Simulation summary

KCN (space group Imm2, orthorhombic) was studied in PBE, where its formation energy equals -0.27 eV per atom. Experiment gives KCN (Fm-3m) a formation enthalpy of -28.1 kcal/mol (298 K). Within r2SCAN+U, NpFeSr2O6 (space group P2_1/c, monoclinic) is found to have a formation energy of -3.01 eV per atom. Within PBE, BeLiSb (space group P6_3mc, hexagonal) is found to have a formation energy of -0.26 eV per atom. Within HSEsol, Rb2AgAs7 (space group R3) is found to have a formation energy of -0.22 eV per atom. Within r2SCAN+D4, Ge2H6BrCl (space group Pmc2_1, orthorhombic) is found to have a formation energy of -0.19 eV per atom. Within r²SCAN, TaLuSr2O6 (space group C2/m, monoclinic) is found to have a formation energy of -3.48 eV per atom. Within r²SCAN, Cu2Sr2O5 (space group Aem2, orthorhombic) is found to have a formation energy of -1.75 eV per atom. Cu2CsClF5 (space group Cc, monoclinic) was studied in r²SCAN, where its formation energy equals -1.92 eV per atom. Tl2MnCl6 (space group I-4) was studied in r2SCAN+U, where its formation energy equals -1.14 eV per atom. MnSrSb2 (space group Imm2, orthorhombic) was studied in r2SCAN+rVV10, where its formation energy equals -0.76 eV per atom. Within r²SCAN, YTlI4 (space group P2_1/c, monoclinic) is found to have a formation energy of -1.33 eV per atom. rutile FeF2 was studied in HSE06, where its formation energy equals -2.60 eV per atom. Measurements on it find a formation enthalpy of -711.3 kJ/mol (298 K). NaB6 (space group Pm-3m, cubic) was studied in r2SCAN+rVV10, where its formation energy equals -0.05 eV per atom. TlKTe2 (space group I4/mcm, tetragonal) was studied in r²SCAN, where its formation energy equals -0.67 eV per atom. BiCs4Br3 (space group C2/m, monoclinic) was studied in HSE06+D3, where its formation energy equals -1.59 eV per atom. Re3B (space group Cmcm) (no spin) was studied in r²SCAN, where its formation energy equals -0.23 eV per atom. Ni2W3N (space group P4_132, cubic) was studied in r²SCAN, where its formation energy equals -0.19 eV per atom. Within PBE, BaFe2P2 (space group I4/mmm) is found to have a formation energy of -0.85 eV per atom. Within r²SCAN, IrTaGe (space group Pnma, orthorhombic) is found to have a formation energy of -0.40 eV per atom. Within r2SCAN+rVV10, PbAgOBr (space group P4/nmm, tetragonal) is found to have a formation energy of -0.78 eV per atom. ZnCa (space group Cmcm, orthorhombic) was studied in r²SCAN, where its formation energy equals -0.25 eV per atom. Au2KAs (space group R-3m, rhombohedral) was studied in HSEsol, where its formation energy equals -0.29 eV per atom. Within r²SCAN, Co3Rh4Cd (space group P4/mmm) is found to have a formation energy of 0.02 eV per atom. WC-type CrC (space group P-6m2) (no spin) was studied in PBE, where its formation energy equals -0.03 eV per atom.